| Crystal | Method | Remark | Si–F distance in the transition state, breaking bond [angstrom] | Rigid-slab imaginary frequency at the first-order saddle point, given as a positive number [cm^-1] | net charge on the adsorbate at the saddle point (Bader partitioning) [e] | Zero-point energy contribution to the forward activation barrier [eV] |
|---|---|---|---|---|---|---|
| SiClF3* → SiClF2* + F* on Si/Ti-terminated Ti5Si3(0001) | rev-vdW-DF2 | the program warned about an electronic state; the barrier may be too low, as DFT didn't follow the whole path | 2.28 | 78 | -1.33 | -0.02 |